| formula | symmetry | case | functional | result |
|---|---|---|---|---|
| TaPt<sub>6</sub>Cu<sub>2</sub> | P-31m | - | r2SCAN | volume 14.9 Å³ per atom |
| (NH4)2C4O4 | C2/m | - | r2SCAN+rVV10 | shear modulus 10 GPa; Young's modulus 27 GPa |
| V<sub>3</sub>Ni<sub>13</sub>Zn<sub>2</sub> | Cmmm | (010) slab | RPBE | adsorption energy of O by RPBE 0.51 eV; adsorption energy of CO by RPBE -1.41 eV; adsorption energy of O less that of CO by RPBE 1.93 eV |
| Tl<sub>2</sub>ZrS<sub>3</sub> | P2<sub>1</sub>/m | - | r2SCAN+rVV10 | density 6.52 g/cm³; energy above competing phases -19 meV/atom; cohesive energy 4.48 eV/atom |